Simulation summary

Compound	Space group	System	Method	Remark	Electronic density of states near the Fermi level (within about 0.2 eV) [states/eV per atom]
V$_{5}$Pd(100)	C2/m, #12	d$_{slab}$ = 17.7 Å	GGA-PBEsol	-	1.019
Sc$_{4}$GaGeC$_{2}$(11$\bar{2}$0)	P$\bar{6}$m2, #187	d$_{slab}$ = 8.2 Å	r2SCAN meta-GGA	doubtful	0.310